Al<sub>3</sub>Zr<sub>2</sub>C<sub>4</sub> (P-6m2) was studied in r²SCAN, where its formation energy from the elements equals -0.45 eV/atom.
Pt5B4 (Cmcm) was studied in PBE, where its cell volume per atom equals 14.2 Å³ per atom.
Fe<sub>2</sub>Hf<sub>3</sub>H<sub>8</sub> (Cmmm) was studied in r²SCAN, where its formation energy from the elements equals -0.32 eV/atom.
ScTl<sub>3</sub>F<sub>6</sub> (P-1) was studied in r²SCAN, where its calculated VBM–CBM gap equals 4.07 eV.
Within r2SCAN+rVV10, EuS2O3 (C2/m) is found to have a cell volume per atom of 16.6 Å³ per atom.
LiCuBe4 (F-43m) was studied in r²SCAN, where its shear modulus of elasticity equals 121.3 GPa and its modulus of elasticity equals 262 GPa.
MnPa2O6 (C2/c) was studied in PBE+U, where its net spin moment equals 0.00 μ_B/atom.
CoCdTe<sub>2</sub> (Pmc2<sub>1</sub>) was studied in r2SCAN+rVV10, where its largest atom-resolved magnetic moment equals 2.25 μB, its volume magnetization μ<sub>0M</sub> equals 0.00 T and its min(E<sub>non</sub>-FM) − E<sub>FM</sub> equals -134 meV per magnetic atom.
Th<sub>2</sub>CeO<sub>6</sub> (P-3m1) (temperature: 2400) was studied in PET-OMat, by classical dynamics at 300 K, where its linear expansion coefficient α at 300 K from uMLIP molecular dynamics equals 12.9 ppm/K.
Within r²SCAN, ZrSc<sub>6</sub>As<sub>3</sub> (P6<sub>3</sub>mc) is found to have a calculated density of 4.62 g/cm^3, an energy relative to competing phases of 4 meV/atom, a cohesive energy of 4.84 eV/atom and a DOS at E<sub>F</sub> of 0.57 per eV per atom.
IrP (P63/mmc) (no spin) was studied in PBE, where its formation energy from the elements equals -0.31 eV/atom.
FrPdF3 (R-3m) was studied in HSE06, where its cell volume per atom equals 19.0 Å³ per atom.